Simulation summary

Within SevenNet-0+D3(BJ) (machine-learned potential), CaPbZr2O6 (P4/mmm) is found to have a formation energy of -2.82 eV per atom.

Within GGA-PBEsol, fluorite-type magnesium difluoride is found to have a computed band gap of 6.27 eV. In the lab, MgF2 (P42/mnm) shows a band gap of 12.2 eV.

Within GGA-PBEsol, BaTiS3 (P4mm) is found to have an energy relative to the Amm2 structure of 0.59 meV/atom.

MgCd2S2Se (P3m1) was studied in MS2, where its formation energy equals -0.90 eV per atom.

Al1 As5 In4 P1 Sb1 (Cm, #8) was studied in GGA-PBE, where its density equals 4.897 g/cm³, its mean distance to the nearest neighbour equals 2.596 Å, its lattice constant a equals 19.36 Å, its lattice constant b equals 4.293 Å, its lattice constant c equals 8.664 Å and its β of the conventional cell equals 107.4 °.

Within GGA-PBE, cadmium germanium diarsenide (Amm2, #38) ((001) biaxial strain, ε = +2%) is found to have a density of states within about 0.4 eV of the Fermi level of 0.305 states/eV per atom, an energy relative to the unstrained cell of 3.643 meV/atom and a mean in-plane stress, positive in tension of 1.057 GPa.

C1 Pb1 Si1 Sn1 (R3m, #160) (at a pressure of 3 GPa) was studied in WC, where its density of states within about 0.2 eV of the Fermi level equals 0.325 states/eV per atom.

Within GGA-PBE, ordered TiSi0.5Ge0.5 (C2/m, #12) is found to have a lowest optical phonon at the zone centre (negative if imaginary) of 37.58 cm⁻¹.